Calculated properties

Within harmonic transition-state theory on optB88-vdW//rev-vdW-DF2, *CH<sub>3</sub>C(O)<sub>2</sub>CHC(CH<sub>2</sub>)O → *CH<sub>3</sub>C(O)<sub>2</sub>CHC(CH)O + *H over Rh(100) (remark: the same calculation in rev-vdW-DF2 missed its lab check on barriers) is found to have a log10(k<sub>1</sub>/s⁻¹), forward step, T = 200 °C of 5.2, a log10(k<sub>1</sub>/s⁻¹), forward step, T = 300 °C of 6.6, a log10(k<sub>1</sub>/s⁻¹), forward step, T = 400 °C of 7.6 and a base-10 logarithm of the per-site reverse rate constant in s⁻¹ at 300 °C and unit coverages of 8.1. Within rev-vdW-DF2, an ordered monolayer of the thiol C6H6S (R-SH → RS* + ½ H2, R = phenyl) on adsorbate-free ZrN(100) (2-molecule cell, 3.82 molecules/nm²) (remark: this kind of calculation missed its lab check; such tilts were far too large) is found to have a mean tilt angle θ of the tails relative to the surface normal of 49 °. Within RPBE//r2SCAN+rVV10, the reaction 1/2 O2(g) → O(surface) on clean Si<sub>0.5</sub>Ge<sub>0.5</sub>(100)-p(2×2) with asymmetric dimers after uptake of 1.6 O/nm² (lateral cell area of 1.23 nm²) (remark: r2SCAN+rVV10 missed its lab check on metals; a rebuilt layer, which a real surface needn't reach; one random arrangement of the alloy) is found to have an avg. reaction energy, zero to current coverage of -3.18 eV and a mean reaction energy between 0.8 nm⁻² and this coverage of -3.15 eV. Within r2SCAN meta-GGA, Ag3Sn [Pmmn] (D0a structure, axes b < c < a, in tension along [001], other stresses relaxed) is found to have a bond length d of the most stretched Ag–Ag pair at a tensile strain of 0% of 3.049 Å, a bond length d of the most stretched Ag–Ag pair at a tensile strain of 1% of 3.075 Å, a bond length d of the most stretched Ag–Ag pair at a tensile strain of 2.5% of 3.120 Å, a bond length d of the most stretched Ag–Ag pair at a tensile strain of 5% of 3.200 Å, a bond length d of the most stretched Ag–Ag pair at a tensile strain of 7.5% of 3.288 Å and a bond length d of the most stretched Ag–Ag pair at a tensile strain of 10% of 3.384 Å. ZrO<sub>2</sub> + 12.5 at.% Ga (cation basis), orthorhombic Pbca, antipolar, with 3.12% of O sites empty to balance the dopant charge (coherent with the (111) plane of the polar phase at +2% biaxial strain, in its own most stable orientation, one SQS supercell (Zr<sub>28</sub>Ga<sub>4</sub>O<sub>62</sub>)) was studied in HSE06 on r2SCAN+rVV10 geometries (remark: not checked against measurements; the polar phase is strongly distorted), where its HOMO offset relative to the polar Pca2_1 film, with levels aligned at the anions equals 0.04 eV and its conduction-band-minimum shift from the polar Pca21 film's value, anion-aligned equals 0.13 eV. Within r2SCAN molecular dynamics, the recoil ejection of O from the surface of TiN(100), initially bare, with N swapped for 2 O at 11.2 nm⁻² (single trajectory, O bonded to 2 Ti atoms of the slab and 0.08 Å lower than the highest atom, given 11.31 eV of kinetic energy along the outward normal, 0.71 nm² supercell, T = 0 K) is found to have a potential energy change ΔV at 4.71 fs along the trajectory of 1.38 eV, a potential energy change ΔV at 9.97 fs along the trajectory of 4.08 eV, a potential energy change ΔV at 15.22 fs along the trajectory of 6.14 eV, a potential energy change ΔV at 22.88 fs along the trajectory of 7.45 eV, a potential energy change ΔV at 31.93 fs along the trajectory of 8.22 eV and a potential energy change ΔV at 42.42 fs along the trajectory of 8.83 eV. A C–Si defect pair (C<sub>B</sub>–Si<sub>B</sub>) in cubic boron nitride (most stable configuration of each charge state) was studied in r2SCAN meta-GGA (remark: not checked against measurements), where its relaxation volume in charge state 0 equals 8.3 Å^3, its minimum dE_f/dε over defect orientations for biaxial tensile strain in the (001) plane, charge state 0 equals -350 meV/%, its maximum dE_f/dε over defect orientations for biaxial tensile strain in the (001) plane, charge state 0 equals -258 meV/%, its dE_f/dε for uniaxial stress ∥ [110] (ε > 0 in tension, q = 0, min. over orientations) equals -279 meV/% and its dE_f/dε for uniaxial stress ∥ [110] (ε > 0 in tension, q = 0, max. over orientations) equals -73 meV/%. Within HSE06-D3//r2SCAN+rVV10, CH<sub>4</sub>/GaAs(110)-(OH,H) with one OH on every top Ga and one H on every top As (associative (non-dissociative) adsorption at 0.74 nm⁻²) (remark: not checked against measurements; the surface is metastable, as it has a lower form) is found to have an energy of adsorption, negative when adsorption is favorable of -0.16 eV.